{"formula": "(100)-oriented CoNiSi4 surface", "sg": "Pmmn, No. 59", "case": "5.7 Å thick film", "xc": "DFT (PBEsol)", "surface energy σ [J/m²]": 1.85}
{"formula": "(001)-oriented TaNb2Al9 surface", "sg": "Immm, No. 71", "case": "17.2 Å thick film", "xc": "r2SCAN meta-GGA", "surface energy σ [J/m²]": 2.13}
{"formula": "(100)-oriented hafnium titanate surface", "sg": "C2/m, No. 12", "case": "12.1 Å thick film", "xc": "SevenNet-l3i5 (machine-learned potential)", "surface energy σ [J/m²]": 0.84}
{"formula": "(110)-oriented D03 triiron silicide surface", "case": "7.9 Å thick film", "xc": "PW91", "remark": "doubtful: it includes the strain energy of another functional's geometry", "surface energy σ [J/m²]": 2.21}
{"formula": "(010)-oriented CaSn surface", "sg": "Cmcm, No. 63", "case": "5.6 Å thick film", "xc": "DFT (PBEsol)", "remark": "doubtful: it includes the strain energy of another functional's geometry", "surface energy σ [J/m²]": 0.46}
{"formula": "(11-20)-oriented Li2TaNbO6 surface", "sg": "R-3, No. 148", "case": "7.7 Å thick film", "xc": "DFT (PBE)", "remark": "doubtful: it includes the strain energy of another functional's geometry", "surface energy σ [J/m²]": 1.05}
{"formula": "rock-salt KCl", "sg": "Fm-3m", "case": "(001) surface, 18.7 Å film", "experimental value": "surface energy = 0.11 J/m² (single crystal, (001) face, 298 K, in air, cleavage)", "xc": "AM05", "remark": "doubtful: it includes the strain energy of another functional's geometry", "surface energy σ [J/m²]": 0.08}
{"formula": "wurtzite ZnS", "sg": "P63mc", "case": "(11-20) surface, 3.8 Å film", "xc": "PBE+D3", "remark": "doubtful: it includes the strain energy of another functional's geometry", "surface energy σ [J/m²]": 0.62}
{"formula": "(10-10)-oriented wurtzite mercury sulfide surface", "case": "7.2 Å thick film", "xc": "PET-OMat-S (machine-learned potential)", "surface energy σ [J/m²]": 0.13}
{"formula": "(001)-oriented rock-salt germanium carbide surface", "case": "10.9 Å thick film", "xc": "r2SCAN meta-GGA", "remark": "doubtful: it includes the strain energy of another functional's geometry", "surface energy σ [J/m²]": 0.79}
{"formula": "(111)-oriented Cu3Au-type PtNi3 surface", "case": "10.6 Å thick film", "xc": "MEAM (force field)", "surface energy σ [J/m²]": 1.61}
{"formula": "(0001)-oriented rhombohedral antimony surface", "sg": "R-3m, No. 166", "case": "18.4 Å thick film", "xc": "DFT (PBEsol)", "surface energy σ [J/m²]": 0.29}